Computed values

Q: What does N12-SX give for a (110) film of HgZnS2 (about 8 Å thick (on the ordered crystal's own axes))?
A: The ionization energy is 6.3 eV.

Task: estimate the rVV10 result for a 2D sheet of BiSbTe3 (space group Pmn2_1, No. 31) (1-layer).
Answer: ionization energy 5.2 eV